YScSe<sub>3</sub> (space group #44) by r²SCAN+rVV10 → NN Sc–Se separation 2.70 Å, NN Y–Se separation 2.78 Å